{"formula": "rhombohedral Mg₂InAl₃O₈", "sg": "R-3m", "xc": "DFT (r2SCAN)", "E_f [eV atom⁻¹]": -2.9}